Simulation summary

[r²SCAN+rVV10] 2H-MoTe2 (P6_3/mmc), Ag-for-Mo substitution (Ag_Mo): r_min(Ag–Te), charge state q = -2 = 2.65 angstrom, Δr(Ag) from the lattice site, q = -2 = 0.71 angstrom